MgHg₂ZnTe₄ in R3m, no. 160 / HLE16 / electron effective mass m*: 0.08 m0
YSi₂TaO₈ in I4̄m2, no. 119 / LDA / electron effective mass m*: 1.85 m0